First-principles data

HSE06 hybrid DFT gives monoclinic Ge7O16Ti (No. 3) a calculated band gap with spin-orbit coupling of 4.39 eV.